Computed values

interstitial hydrogen just below the Co/Si-terminated (110) surface of CoSi2, 1.2 H atoms/nm², most stable site up to 2.15 Å deep / rev-vdW-DF2 / vertical offset of H above the highest atoms of the clean substrate -0.96 Å / H–Co NN distance 1.49 Å / H–Si NN distance 1.93 Å / Bader charge on H -0.27 e
yttrium aluminum garnet (Al5Y3O12), interstitial P atom (P_i), in the growth that favours it most, with chemical potentials relative to the elements of 0 eV for P / r²SCAN with HSE06 band edges (remark: a lower state may be missing; the guest may have taken a host atom's site; not checked against measurements) / formation energy at the VBM for charge state -3 22.76 eV
*CH3CHC → *CH2CHC + *H on t-MoSi2(112) (tetragonal phase, Si-terminated) / harmonic transition-state theory on r²SCAN+rVV10//rev-vdW-DF2 (remark: the same calculation in rev-vdW-DF2 missed its lab check on barriers; the surface itself rearranges) / decadic logarithm of the forward rate coefficient in s⁻¹ at 200 °C 7.2 / decadic logarithm of the forward rate coefficient in s⁻¹ at 300 °C 8.2 / decadic logarithm of the forward rate coefficient in s⁻¹ at 400 °C 8.9
intermetallic Hf3Al2 [P42/mnm] / rev-vdW-DF2 / maximum phonon frequency without LO-TO splitting 396 cm^-1 / ZPE 0.032 eV/atom / lattice vibrational entropy at T = 298 K per mol of formula units 178.4 J/(mol K)
low-density amorphous structure of InGaZnO4 at 5.24 grams per cubic centimetre, O atom (bonded to 4 In; 3.27 Å from the defect) at an O vacancy holding two H (charge +2; as one H on metal and a hydroxyl; the missing O was bonded to 2 In and 2 Zn; nearest metals In at 2.0 Å, In at 2.2 Å, Zn at 2.2 Å, Zn at 2.3 Å and Ga at 3.4 Å) / r2SCAN (remark: such values missed their lab check; a learned potential made the glass; the sign means little, as η is near 1) / ¹⁷O NMR quadrupolar coupling parameter C_Q 2.27 MHz / electric field gradient asymmetry parameter 0.97
the gas-phase dissociative ionization e⁻ + COS → CS⁺ + O + 2 e⁻ / ωB97M-V//ωB97X-D3(BJ) (remark: not checked against measurements) / minimum energy thermochemically required for the reaction at 0 K 18.44 eV
SiH3OC(CH3)(CHC(CH3)(O)) adsorbate on the Ni/Si-terminated (111) surface of NiSi / r²SCAN+rVV10//rev-vdW-DF2 (remark: the same calculation in rev-vdW-DF2 missed its lab check on binding energies; a lower, chelated state may have been missed) / harmonic Gibbs free energy of adsorption at 10 Pa and 200 °C -0.89 eV / harmonic Gibbs free energy of adsorption at 10 Pa and 300 °C -0.59 eV / harmonic Gibbs free energy of adsorption at 10 Pa and 400 °C -0.28 eV
low-cristobalite SiO2(101) carrying 4.9 single silanol (≡Si–OH) sites per nm², etch step (*O)3TiF + HF(g) → (*O)2TiF2···*OH (HF adding across the Ti-O back bond; Ti in place of the reacting Si atom), 1.63 nm² cell / transition-state theory on HSE06-D3(BJ)//r²SCAN+rVV10 (remark: r2SCAN+rVV10 missed its lab check on barriers) / log10 reaction rate (s⁻¹ per free site, from gas, 1 Torr, 25 °C) 2.9 / log10 reaction rate (s⁻¹ per free site, from gas, 1 Torr, 250 °C) 2.7 / log10 reaction rate (s⁻¹ per free site, from gas, 1 Torr, 600 °C) 2.7 / log10 of the forward rate constant (s⁻¹) at 25 °C, starting from the adsorbed reactant 7.9 / log10 of the forward rate constant (s⁻¹) at 250 °C, starting from the adsorbed reactant 10.1 / log10 of the forward rate constant (s⁻¹) at 600 °C, starting from the adsorbed reactant 11.2
indium zinc oxide (amorphous, 1 In per 1 Zn), O atom (bonded to 4 In; 3.05 Å from the defect) at an O vacancy (charge +2; the missing O was bonded to 2 In and 2 Zn; nearest metals Zn at 2.1 Å, In at 2.3 Å, In at 2.5 Å, Zn at 3.0 Å and Zn at 3.1 Å) / r2SCAN (remark: such values missed their lab check; a learned potential made the glass) / ¹⁷O NMR quadrupolar coupling parameter C_Q -1.81 MHz / electric field gradient asymmetry parameter 0.63
4H-SiC, interstitial Au atom (Au_i), net spin 0 μB at charge +1 and 1 μB at charge 0, in a metastable form at charge +1 / HSE06 + one-dimensional multiphonon theory (remark: one charge is never the lowest (negative U); from an extrapolated curve; such values missed their lab check badly, and real capture can be far faster) / direct MPE electron capture cross section at 300 K (initial charge +1) 3.1e-14 cm² / direct MPE electron capture cross section at 150 K (initial charge +1) 3.4e-14 cm² / direct MPE electron capture cross section at 450 K (initial charge +1) 3.2e-14 cm² / Cn (300 K, direct multiphonon capture, defect charge q = +1 before capture) 6.1e-07 cm³/s / Ea of the electron capture cross section around 300 K, defect initially in charge state +1 0.00 eV
the gas-phase reaction In(OiPr)3 → In(OiPr)2 + OiPr / a collision-limit estimate on r²SCAN-D4//PBE0-D3(BJ) (remark: not checked against measurements) / upper-limit estimate of log10(k∞ / s⁻¹) at T = 200 °C -9.7 / upper-limit estimate of log10(k∞ / s⁻¹) at T = 300 °C -4.4 / upper-limit estimate of log10(k∞ / s⁻¹) at T = 400 °C -0.6
one Ca atom on freestanding single-layer h-BN with an isolated N monovacancy, where it lands from below / r²SCAN+rVV10 (remark: this method missed its lab check) / out-of-plane position relative to the sheet centre plane -2.29 Å
Chevrel-phase Mo3Te4, r2SCAN structure / PBEsol / Fermi velocity averaged over the Fermi surface 2.06 ×10⁵ m/s
gaseous GaCl3(PMe3), name: trichloro(trimethylphosphine)gallium / ωB97X-D3(BJ) / Hirshfeld charge q(Ga) 0.33 e / charge on each chlorine atom by Hirshfeld partitioning -0.26 e / Hirshfeld charge on the trimethylphosphine ligand 0.46 e
wurtzite GaN [P63mc], Sn–O defect pair (Sn_Ga–O_N), charge 0, atom: Ga with 1 O at 1.91 Å and 3 N at 1.94 to 1.95 Å, 1.9 Å from the defect / PBEsol ΔSCF on r²SCAN geometries (remark: such values missed their lab check, which had only other elements) / EB(Ga 2p) − EB(Ga 2p, perfect crystal) 0.17 eV
amorphous In-Ga-Zn-O (In:Ga:Zn = 2:1:1), O atom (bonded to 3 In and 1 Ga; 2.90 Å from the defect) at interstitial H (charge +1; as a hydroxyl; nearest metals Zn at 2.3 Å, In at 2.6 Å, In at 2.7 Å, In at 2.9 Å and In at 2.9 Å) / r2SCAN (remark: such values missed their lab check; a learned potential made the glass) / ¹⁷O NMR quadrupolar coupling parameter C_Q -2.03 MHz / electric field gradient asymmetry parameter 0.48